With HSE06, we obtain for the sulfur–scandium complex (S_O–Sc_Hf) in monoclinic HfO2 (space group #14) (in its lowest form at each charge) (remark: not checked against measurements) an E_f(strained) − E_f(unstrained) for q = +3 at E_F = E_VBM, hydrostatic ΔV/V_0 = -1.5% of 92 meV, an E_f(strained) − E_f(unstrained) for q = +3 at E_F = E_VBM, hydrostatic ΔV/V_0 = +1.5% of -156 meV, an E_form(ε_biax = -2%) − E_form(ε_biax = 0), (001) plane, q = +3, E_F = E_V of 288 meV, an E_form(ε_biax = +2%) − E_form(ε_biax = 0), (001) plane, q = +3, E_F = E_V of -522 meV, a change in defect formation energy at -1% strain under uniaxial stress along [100], charge state +3, Fermi level at the VBM of -23 meV and a change in defect formation energy at +1% strain under uniaxial stress along [100], charge state +3, Fermi level at the VBM of 5 meV.